Computed values

WRuO4 (Cmmm), (100) slab, film thickness 10.2 Å | r2SCAN meta-GGA | mean distance to the nearest neighbour 1.922 Å | distance between the film's outermost nuclei 9.749 Å | shortest distance between two atoms 1.791 Å
Hf3Zn2 (P4/mmm) | PET-MAD-S 1.6 (machine-learned potential) | shear modulus (Hill average) 33.48 GPa | Young's modulus (Hill average) 91.18 GPa | elastic constant C11 144.0 GPa | elastic constant C12 84.35 GPa | elastic constant C13 101.9 GPa | elastic constant C33 123.8 GPa
CaY2Te3 (P-3m1) | r²SCAN+SOC | density of states within about 0.4 eV of the Fermi level 0.378 states/eV per atom
MoCu2Ru2Ni3 (Pmm2) | vdW-DF2 | calculated band gap 0.00 eV